| formula | symmetry | case | theory | remark | result |
|---|---|---|---|---|---|
| orthorhombic Ga2AlAs3 | Imm2 | biaxial ε∥ = -1%, (001) plane | GFN1-xTB (tight binding) | - | elastic strain energy 1.236 meV atom⁻¹; average in-plane normal stress (+ tensile, − compressive) -0.871 GPa |
| tetragonal YScN2 | P4/mmm | +1% uniaxial strain parallel to [110] | DFT-PBEsol | - | elastic strain energy 1.264 meV atom⁻¹; applied uniaxial stress (σ > 0 for tension) 3.123 GPa |
| perovskite potassium metatantalate | - | -3% uniaxial strain parallel to [111] | DFT-r2SCAN | - | elastic strain energy 10.10 meV atom⁻¹; applied uniaxial stress (σ > 0 for tension) -8.470 GPa |
| hexagonal W2SSe3 | P-6m2 | -3% strain along [11-20], no Poisson relaxation | DFT (LDA) | - | elastic strain energy 12.89 meV atom⁻¹; applied uniaxial stress (σ > 0 for tension) -7.716 GPa |
| trigonal CoAg2Al5 | P-3m1 | -0.8% uniaxial strain parallel to [0001] | EAM (force field) | doubtful: it relaxed to a cell whose proportions differ from the given one's by over 8% | elastic strain energy 0.280 meV atom⁻¹; applied uniaxial stress (σ > 0 for tension) -0.688 GPa |
| tetragonal aluminum orthoarsenate | I-4 | biaxial ε∥ = +0.8%, (001) plane | MACE-MPA-0+D3(BJ) (machine-learned potential) | - | elastic strain energy 0.197 meV atom⁻¹; average in-plane normal stress (+ tensile, − compressive) 0.239 GPa |
| Ga7PAs6 | R3m | -3.6% biaxial strain in the (0001) plane, other dimensions held | PET-MAD-S 1.6 (machine-learned potential) | - | elastic strain energy 33.02 meV atom⁻¹; average in-plane normal stress (+ tensile, − compressive) -7.111 GPa |
| trigonal Ga2TeSe | P3m1 | +1.6% uniaxial strain parallel to [11-20] | PBE+D3(BJ) | - | elastic strain energy 1.386 meV atom⁻¹; applied uniaxial stress (σ > 0 for tension) 1.079 GPa |
| trigonal HgZnS2 | P3m1 | biaxial ε∥ = +0.8%, (0001) plane | Stillinger-Weber (force field) | - | elastic strain energy 1.196 meV atom⁻¹; average in-plane normal stress (+ tensile, − compressive) 1.065 GPa |
| CuTlSe2 | I-42d | -2.25% biaxial strain in the (110) plane | DFT (LDA) | - | elastic strain energy 7.945 meV atom⁻¹; average in-plane normal stress (+ tensile, − compressive) -2.296 GPa |
| trigonal titanium disulphide | P-3m1 | biaxially strained by +3% in the (0001) plane, cell otherwise fixed | r2SCAN+rVV10 | - | elastic strain energy 18.35 meV atom⁻¹; average in-plane normal stress (+ tensile, − compressive) 4.983 GPa |
| cubic SnSi3Ge4 | P-43m | biaxial ε∥ = +1%, (001) plane | DFT-PBE | - | elastic strain energy 1.803 meV atom⁻¹; average in-plane normal stress (+ tensile, − compressive) 1.191 GPa |
| tetragonal MgCu2Se2 | P-4m2 | +1% strain along [100], no Poisson relaxation | rSCAN | - | elastic strain energy 0.577 meV atom⁻¹; applied uniaxial stress (σ > 0 for tension) 0.940 GPa |
| tetragonal Cd5SeTe4 | I-4 | +4.5% uniaxial strain parallel to [110] | PET-OMat-S+D3(BJ) (machine-learned potential) | - | elastic strain energy 6.145 meV atom⁻¹; applied uniaxial stress (σ > 0 for tension) 1.363 GPa |
| hexagonal silicon(IV) oxide | P6222 | +1% uniaxial strain parallel to [11-20] | PET-OMAD-S (machine-learned potential) | - | elastic strain energy 0.518 meV atom⁻¹; applied uniaxial stress (σ > 0 for tension) 1.198 GPa |
| orthorhombic PbSiGe2 | Pmm2 | -1.6% uniaxial strain parallel to [100] | PET-MAD-S 1.6 (machine-learned potential) | - | elastic strain energy 1.645 meV atom⁻¹; applied uniaxial stress (σ > 0 for tension) -1.238 GPa |